First-principles data

Al2 Fe1 La3 O9 [P4/mmm], under 12 GPa by LDA → near-Fermi-level density of states (DOS, window half-width ≈ 0.4 eV) 0.174 states/eV per atom, degree of spin polarisation around E_F -59.15 %